DFT results

Crystal & Symmetry & Case & Functional & Remark & Magnetic moment [μB/atom] \\
\hline
NiPtCo & Imm2 & +1.5% uniaxial strain along [100] & PBE & - & 0.97 \\
AlNiCa$_{2}$O$_{5}$ & Ima2 & - & r2SCAN & - & 0.11 \\
Mg4InFeO7 & P63/mmc & - & r2SCAN & - & 0.38 \\
Ni$_{6}$CoFe$_{7}$ & P4/mmm & -2.4% uniaxial strain along [001] & PBEsol & - & 1.63 \\
WVO$_{4}$ & Cmmm & - & PBEsol & not the ground state & 0.27 \\
BiFe$_{2}$Cl & - & 2D sheet & PBEsol & - & 1.27 \\
CrInBr$_{3}$ & P2$_{1}$/c & -0.5% biaxial strain in the (001) plane & r2SCAN+rVV10 & - & 0.80 \\
ZnCo3C & Pm-3m & on the lattice of MgCo3C & PBE & - & 0.22 \\
Co$_{3}$Li$_{2}$SbO$_{8}$ & R$\bar{3}$m & - & PBE+U & - & 0.00 \\
TiIn & Pm-3m & on the lattice of HfIn & PBEsol & - & 0.40 \\
TiCo & Pm$\bar{3}$m & on the lattice of CoGa & PBE & - & 0.32 \\
FeCuRb$_{2}$F$_{6}$ & I4/mmm & - & r2SCAN & - & 0.00 \\
Cs2CoSe2 & Ibam & +1.6% biaxial strain in the (100) plane & r2SCAN & not the ground state & 0.60 \\
VSe2 & - & sheet & r2SCAN & doubtful & 0.37 \\
VFeAgF$_{6}$ & P4$_{2}$nm & - & PBE+U & - & 0.67 \\
RuCoNi2 & R3m & on the lattice of FeCoNi2 & PBEsol & - & 0.46 \\